Simulation summary

gaseous RuH(CH2CHCH2)2(OH) by ωB97X-D3(BJ) → dipole moment μ 2.86 D
cuprite Cu₂O, defect pair of a H interstitial defect and a Zn-on-Cu substitution, in its lowest form at each charge by DD-r2SCAN (remark: the supercell may bias an open shell's anisotropy; not checked against measurements) → lowest principal elastic dipole moment at charge -1 and E_F = E_v (positive sign: defect expands the lattice) -6.6 eV, median eigenvalue of P_ij for q = -1 and E_F = E_v (positive = lattice expansion) -4.6 eV, highest elastic dipole principal value for the defect with charge -1, Fermi level at the top of the valence band (expansion positive) -1.4 eV
acid hydrolysis of the In–P bond in the InP cluster model In(OH)₂(H₂O)-PH₂ by aqueous H₃O⁺, 2 further explicit waters, etchant at 1 mol/L, hydrolysis by B3LYP-D4/C-PCM (remark: this method missed its lab check; the metal has fewer neighbors than in many solids, so may react far more easily than its film; the metal may hold too few waters; ωB97M-V's barriers on metals are below measured ones) → free-energy increase ΔG at 25 °C between the two states identified by ωB97M-V as setting the barrier 75.3 kJ mol⁻¹
Al₃Ir (space group No. 194), free-standing 0.77 nm thick (0001) film, 6 atomic layers, both faces Al-terminated and cut 1.32 Å above the next Al/Ir layer by r²SCAN (remark: magnetic here, unlike the bulk, perhaps spuriously; another spin state competes) → electronic density of states at the Fermi energy, N(E_F) 0.303 states/(eV atom)
RhSi (space group Pnma), I migration by the interstitial mechanism, at rest I takes a site of Si and pushes that atom out, at the highest saddle for diffusion within the (100) plane, I next to 4 Rh and 6 Si, host Si/Rh displaced off the lattice sites by r²SCAN → shortest iodine-rhodium distance 2.42 angstrom, shortest iodine-silicon distance 2.53 angstrom, distance from I to the nearest ideal Si lattice site (vacant) 0.97 angstrom, distance from I to the nearest Rh vacancy 1.7 angstrom
amorphous InGaO_x (In/Ga = 2/1), O atom (bonded to 2 In and 1 Ga; 2.75 Å from the defect) at an O vacancy holding one H (charge -1; as H on metal; the missing O was bonded to 3 In and 1 Ga; nearest metals In at 1.9 Å, Ga at 2.1 Å, In at 2.1 Å, In at 2.6 Å and In at 3.3 Å) by r²SCAN (remark: not checked against measurements; a learned potential made the glass; the structure isn't a minimum in HSE06; it may ionize in a larger cell; metals trap two of the electrons, and in HSE06 such forms are almost never as stable as charge +1; without the cell's charged background, about 0.2 eV higher per unit of positive charge; with the core hole its sign may differ) → initial-state ΔBE(O 1s) vs. the O mean in the defect-free film -0.26 eV, defect-induced initial-state shift in the O 1s binding energy of the same atom -0.14 eV
amorphous InGaZnO4 of low density (4.75 g/cm³), O atom (bonded to 2 Ga and 1 Zn; to 1 Ga and 2 Zn without the defect; 2.49 Å from the defect) at an O vacancy (charge 0; the missing O was bonded to 2 In and 1 Ga; nearest metals Ga at 1.4 Å, In at 2.0 Å, In at 2.0 Å, Ga at 3.1 Å and Zn at 3.1 Å) by HSE06 on r2SCAN geometries (remark: such values missed their lab check; a learned potential made the glass; the sign means little, as η is near 1) → C_Q (e²qQ/h) of ¹⁷O -4.83 MHz
amorphous Ga-Zn oxide (Ga:Zn = 1:1), O atom (of a hydroxyl; neighbours Ga at 2.05 Å (which has 3 O), Zn at 2.08 Å (4 O), Ga at 2.15 Å (5 O); H at 0.967 Å; 0.97 Å from the defect) at interstitial H (charge -1; as a hydroxyl; nearest metals Ga at 2.5 Å, Ga at 2.6 Å, Zn at 2.6 Å, Zn at 2.9 Å and Zn at 3.4 Å) by r²SCAN (remark: such values missed their lab check; a learned potential made the glass; metals trap two of the electrons; includes a lasting rearrangement of the glass) → C_Q (e²qQ/h) of ¹⁷O -6.62 MHz, quadrupolar asymmetry 0.22